Task: estimate the PET-OMAD-S (machine-learned potential) result for CIn<sub>5</sub>N<sub>4</sub> (I4/m, no. 87).
Answer: single-crystal elastic constant C44 101.6 GPa, VRH Poisson's ratio 0.271, v<sub>L</sub> (polycrystal) 5.808 km/s, polycrystalline transverse sound velocity 3.256 km/s and elastic-constant Debye temperature T<sub>D</sub> 461.1 K